Computed values

amorphous Si3N4 with 4.3 NH2 and 4.3 NH per nm², reaction [C4H10N]H* + Hf(NMe2)4 → [C4H10N]Hf(NMe2)3* + HNMe2 (Hf(NMe2)4 = tetrakis(dimethylamido)hafnium) at a full inhibitor layer of butylamine (bound by BuNH2 → C4H11N*; 1.7 per nm²), 1.16 nm² cell, gas at 10 Pa by transition-state theory on r2SCAN+rVV10 (remark: not checked against measurements; an unconfirmed saddle; its edge-sharing tetrahedra may be unusually reactive; one patch of a glass that a learned potential made; other bonds change too; the slab has a lower form; with estimated vibrations) → log10 of the forward prefactor in s⁻¹ at 250 °C, with the adsorbed state as the initial state 13.1, base-10 logarithm of the unimolecular rate constant from the adsorbed state in s⁻¹ at 250 °C 5.2
methylated amorphous SiO2 (a model of SiOCH), with 2.8 Si-CH3 and 1.4 OH per nm², reaction C-H* + RuO4 → C-(RuO4·H)* at a full inhibitor layer of butyl(dimethylamino)dimethylsilane (bound by SiMe2(nBu)(NMe2) + H* → SiC6H15* + C2H7N; 0.7 per nm²), 1.45 nm² cell, gas at 10 Pa by transition-state theory on r2SCAN+rVV10 (remark: not checked against measurements; one patch of a glass that a learned potential made; the slab may have a lower form; with estimated vibrations) → log10 of the forward prefactor in s⁻¹ at 250 °C, with the adsorbed state as the initial state 11.8, base-10 logarithm of the unimolecular rate constant from the adsorbed state in s⁻¹ at 250 °C -0.4
Cu2O(100) model of the Cu native oxide, with 5.6 bridging OH sites per nm², reaction Ru(EtCp)(dmpd) → C14H19Ru* + H* (by C-H scission; Ru(EtCp)(dmpd) = (2,4-dimethylpentadienyl)(ethylcyclopentadienyl)ruthenium), 1.43 nm² surface unit cell, gas-phase pressure of 10 Pa by transition-state theory on r2SCAN+rVV10 (remark: this method missed its lab check on sticking probabilities; crowded by its periodic images; with estimated vibrations) → log10 of the forward prefactor in s⁻¹ at 250 °C, with the adsorbed state as the initial state 12.1, base-10 logarithm of the unimolecular rate constant from the adsorbed state in s⁻¹ at 250 °C -2.2
bare Cu(111), reaction [C5H7O2]* + Ta(NMe2)5 → NMe2* + [C5H7O2]Ta(NMe2)4* (Ta(NMe2)5 = pentakis(dimethylamido)tantalum) at a full inhibitor layer of acetylacetone (enol) (bound by Hacac → C5H7O2* + ½ H2; 2.7 per nm²), 1.48 nm² cell, gas at 10 Pa by transition-state theory on r2SCAN+rVV10 (remark: not checked against measurements; from a constrained structure, not a true saddle; with estimated vibrations) → log10 of the forward prefactor in s⁻¹ at 250 °C, with the adsorbed state as the initial state 14.1, base-10 logarithm of the unimolecular rate constant from the adsorbed state in s⁻¹ at 250 °C 0.1
bare (0001) face of ruthenium, reaction [C4H9S]* + Ti(NMe2)4 → NMe2* + [C4H9S]Ti(NMe2)3 (Ti(NMe2)4 = tetrakis(dimethylamido)titanium) at a full inhibitor layer of butanethiol (bound by BuSH → C4H9S* + ½ H2; 5.7 per nm²), less one molecule per cell,, 1.57 nm² surface unit cell, gas-phase pressure of 10 Pa by transition-state theory on r2SCAN+rVV10 (remark: not checked against measurements; from a constrained structure, not a true saddle; with estimated vibrations) → log10 of the forward prefactor in s⁻¹ at 250 °C, with the adsorbed state as the initial state 8.1, base-10 logarithm of the unimolecular rate constant from the adsorbed state in s⁻¹ at 250 °C -29.0
bare (110) face of tungsten, reaction Hf(MeCp)2Me(OMe) → Hf(MeCp)2(OMe)* + Me* (Hf(MeCp)2Me(OMe) = methoxo(methyl)bis(methylcyclopentadienyl)hafnium) at a full inhibitor layer of ethanol (bound by EtOH → C2H5O* + ½ H2; 6.7 per nm²), less one molecule per cell,, 1.48 nm² surface unit cell, gas-phase pressure of 10 Pa by transition-state theory on r2SCAN+rVV10 (remark: not checked against measurements; an unconfirmed saddle; the reference layer relaxed to a lower form; with estimated vibrations) → log10 of the forward prefactor in s⁻¹ at 250 °C, with the adsorbed state as the initial state 9.7, base-10 logarithm of the unimolecular rate constant from the adsorbed state in s⁻¹ at 250 °C -9.9
amorphous Al2O3 with 7.2 OH per nm², reaction MoOF4 → MoOF3* + F* at a full inhibitor layer of bis(dimethylamino)dimethylsilane (bound by SiMe2(NMe2)2 + H* → SiC4H12N* + C2H7N; 1.8 per nm²), 1.11 nm² cell, gas at 10 Pa by transition-state theory on r2SCAN+rVV10 (remark: not checked against measurements; from a constrained structure, not a true saddle; one patch of a glass that a learned potential made; the slab has a lower form; the top may be a constrained point on the way into the layer; with estimated vibrations) → log10 of the forward prefactor in s⁻¹ at 400 °C, with the adsorbed state as the initial state 13.2, base-10 logarithm of the unimolecular rate constant from the adsorbed state in s⁻¹ at 400 °C 4.9
bare (100) face of TiN, reaction WCl5 → WCl4* + Cl* at a full inhibitor layer of acetylacetone (enol) (bound by Hacac → C5H7O2* + ½ H2; 3.4 per nm²), 1.78 nm² surface unit cell, gas-phase pressure of 10 Pa by transition-state theory on r2SCAN+rVV10 (remark: not checked against measurements; each molecule is taken to wait as the bound ion; the adsorbed precursor is ionized, so this holds only at about one per cell; with estimated vibrations) → log10 of the forward prefactor in s⁻¹ at 400 °C, with the adsorbed state as the initial state 10.6, base-10 logarithm of the unimolecular rate constant from the adsorbed state in s⁻¹ at 400 °C -1.1